Computed values

Task: estimate the HSE06 hybrid DFT result for a Ca–Lu defect pair (Ca_Hf–Lu_Hf) in monoclinic HfO2 (remark: shallow levels aren't counted).
Answer: lowest stable charge state -3 e

Task: estimate the r²SCAN+rVV10 result for a random alloy of Hf0.65Zr0.35Se3 (P21/m).
Answer: formation energy from the elements -1.20 eV per atom

Q: What does r²SCAN with HSE06 band edges give for a S antisite on the Hg site (S_Hg) in Ag2HgSiS4 (I-42m) (remark: further charges may be stable)?
A: The (0/2-) defect level above the top of the valence band is 1.17 eV and the (0/2-) defect level below the bottom of the conduction band is 0.36 eV.

Task: estimate the r2SCAN meta-GGA result for BiAlO4(3 3 1) (Cmmm) (terminated by O over BiAlO2).
Answer: azimuthally averaged tensile surface stress 0.2 N/m

Task: estimate the HSE06 hybrid DFT result for the (131) surface of GaSbO4 (Cmmm) (ending in O over O and GaSb, from the bulk band edges).
Answer: EA 5.08 eV

Q: What does HSE06 hybrid DFT give for the (110) surface of Na2ZnS2 (Ibam) (ending in Na over S, from the bulk band edges)?
A: The EA is 0.81 eV.

Task: estimate the r²SCAN+rVV10 result for AgHg2InTe4(0 0 1) (I-42m) (terminated by half a layer of Hg over 2 Te).
Answer: shift of the outer Hg atoms toward the vacuum, relative to the slab midplane -1.46 angstrom

Q: What does r2SCAN meta-GGA give for the neutral Au vacancy (V_Au) in PtAu (P-3m1) (in the gold-rich limit)?
A: The unrelaxed formation energy E_f is 0.69 eV and the change in total magnetization is 0.0 Bohr magnetons.

Task: estimate the HSE06 hybrid DFT result for a Cl–Cl defect pair (Cl_O–Cl_O) in cuprite Cu2O.
Answer: association energy ((Cl_O–Cl_O)²⁺ formed from Cl_O⁺ + Cl_O⁺, positive = bound) -0.11 eV and association energy ((Cl_O–Cl_O)⁺ formed from Cl_O⁰ + Cl_O⁺, positive = bound) 0.80 eV

Task: estimate the r²SCAN+rVV10 with HSE06 band edges result for F incorporated on the O sublattice (F_O) in BaBi2O4 (C2/m) (atomic position 4i: 0.34, 0, 0.58).
Answer: PL FWHM (300 K, hole capture, initial charge -1) 0.47 eV

Q: What does HSE06 hybrid DFT give for BaSr5O6(1 0 -1) (C2/m) (terminated by BaSr5O6 over BaSr5O6, from the bulk band edges)?
A: The EA is -0.02 eV.

Task: estimate the r²SCAN with HSE06 band edges result for Mg on Y's site in Y3ScO6 (Cmc21) (site 8b at 0.2 0.39 0.05).
Answer: emission bandwidth at room temperature for electron capture by a center of charge 0 0.73 eV

Q: What does r2SCAN meta-GGA give for wurtz-kesterite Ag2FeSiS4(0 1 1) (terminated by half a layer of Ag over S, from the bulk band edges)?
A: The E_vac − E_VBM is 5.49 eV.

Q: What does r2SCAN meta-GGA give for the (11-23) surface of LaIr3Si7 (R-3c) (ending in Si over La and, on the other side, ending in Si over 2 Si)?
A: The averaged surface energy E_surf is 1.42 J/m2 and the tensile surface stress averaged over both faces and all in-plane directions is 2.4 N/m.

Task: estimate the r²SCAN with HSE06 band edges result for an Y antisite on the Sc site (Y_Sc) in YScO3 (Ibca) (8c (0.46, 0, 0.25)) (remark: further charges may be stable).
Answer: N_unpaired (q = 0) 0.00 and N_unpaired (q = -1) 1

Q: What does r²SCAN+U give for a random alloy of Mo0.75Ge0.25O2 (P42/mnm)?
A: The mixing enthalpy is 31.2 meV/atom, the regular solution parameter Ω is 0.499 eV per shared site, the net magnetic spin moment μ_spin is 0.50 μB/atom, the mass per unit volume is 6.14 g/cm^3 and the (V − V_Vegard)/V_Vegard is 0.3 %.